Calculated properties

Task: estimate the GGA-PBEsol result for SrCu2GeSe4 (P3_221, #154) (remark: doubtful: two programs disagree under PBEsol).
Answer: k (589 nm) 1.147

Task: estimate the GGA-PBEsol result for In4AlP4Sb (Imm2, #44) ((001) in-plane biaxial strain of -1.5%) (remark: doubtful).
Answer: k (589 nm) 0.534

Q: What does GGA-PBEsol give for BiSbO4 (Cmmm, #65) (remark: doubtful: two programs disagree under PBEsol)?
A: The k (589 nm) is 0.583, the refractive index at 193 nm is 2.541 and the k (193 nm) is 1.489.

Task: estimate the r²SCAN result for Hg3CdS2Se2 (Cmm2, #35) (remark: doubtful: two programs disagree under PBEsol).
Answer: k (589 nm) 0.648

Task: estimate the r²SCAN result for ZnGeP2 (Fdd2) (remark: doubtful: two programs disagree under PBEsol).
Answer: k (589 nm) 0.106

Task: estimate the TPSSh result for GdGaO3 (Pm-3m, #221).
Answer: k (589 nm) 0.000

Q: What does HSEsol give for Sb4Se2S3 (C2/c) (remark: doubtful)?
A: The k (589 nm) is 0.688.

Q: What does HSE give for AgSnTlS3 (Cmcm) (+1.6% biaxial strain in the (001) plane) (remark: doubtful)?
A: The k (589 nm) is 0.511.